formula	case	method	remark	result
SiO2 on Si(110)	Si dangling bond (backed by three Si, a centre of the Pb family) near the interface, 0.9 Å into the Si from interface 1, total charge 0, reaction: Si• + NH3 → Si-NH2 + H	HISS	one path at one site in one model; the released atom ends up bonded, not free; an end point may not be fully relaxed; the path dips below its start; not checked against measurements	energy of the reaction-path starting point relative to the neutral dangling bond and NH3 at infinite separation 0.37 eV
Si_3≡Si• defect near the interface of SiO2 on Si-strained Si0.75Ge0.25(001)	0.8 Å into the Si0.75Ge0.25 from interface 2, total charge 0, reaction: Si• + NH3 → Si-NH2 + H	HSE06	one path at one site in one model; the bonds that change differ from those named; the released atom ends up bonded, not free; not checked against measurements	energy of the reaction-path starting point relative to the neutral dangling bond and NH3 at infinite separation -0.38 eV; E_TS − E(DB⁰) − E(NH3, gas) 1.42 eV
a C dangling bond (backed by three C, a C on a Si site of the top layer) near the interface of SiO2 on the polar faces of 4H-SiC (model 4)	0.9 Å into the 4H-SiC from interface 1, the Si face, (0001), of 4H-SiC against SiO2, total charge 0, reaction: among the atoms of C• + NH3, a step that breaks Si-N and forms C-N	r²SCAN	one path at one site in one model; not checked against measurements	energy of the reaction-path starting point relative to the neutral dangling bond and NH3 at infinite separation 0.25 eV
Ga dangling-bond centre with two As and one O neighbours near the interface of Al2O3 and cation-terminated In0.5Ga0.5As(001)	0.5 Å into the In0.5Ga0.5As from interface 2, the lower cation-terminated (001) face of In0.5Ga0.5As against Al2O3, total charge 0, reaction: Ga• + NH3 → Ga-NH2 + H	HISS	one path at one site in one model; the dangling bond's spin starts on another atom; the released atom ends up bonded, not free; not checked against measurements	energy of the reaction-path starting point relative to the neutral dangling bond and NH3 at infinite separation -0.83 eV